DFT results

a (010)-oriented LiSeAsS surface (Cm) (5.3 Å thick) was studied in HSEsol, where its ionization energy equals 5.66 eV.
Within GGA-PBEsol, a (010)-oriented LaSeO3F surface (P21/m) (14.7 Å thick) (remark: doubtful: the cells may differ in a second way, such as a distortion that only some of them made, so their differences needn't come from the stated change) is found to have an electron affinity of 2.61 eV.